r2SCAN run on Li3CaGa2 (space group C2/m) finished: energy given off on taking up N2 = 5.38 eV per molecule, mass that the first step takes up as N2 = 2.3 %